First-principles data

KSbI4 (C2/m) by r2SCAN+rVV10 → stiffness coefficient c44 7.0 GPa, stiffness coefficient c55 5.9 GPa, stiffness coefficient c66 6.7 GPa, stiffness coefficient c15 -1.4 GPa, stiffness coefficient c25 0.6 GPa, stiffness coefficient c35 -0.4 GPa
Ni2Cu3Zn4 (C2/m) by r2SCAN meta-GGA → volume-normalized absorption cross section of a small nanosphere in water (400–700 nm) 22 μm²/μm³, volume-normalized absorption cross section of a small nanosphere in water (700–1350 nm) 3.7 μm²/μm³